Calculated properties

## WBO3 (space group R-3c), temperature: 300
Boltzmann equation in r²SCAN+U results
mean width of the phonons, as a share of their frequency, at 300 K by the Boltzmann equation in r2SCAN+U: 0.60 %
share of the lattice thermal conductivity that is tunnelling between modes at 300 K by the Boltzmann equation in r2SCAN+U: 1.00 %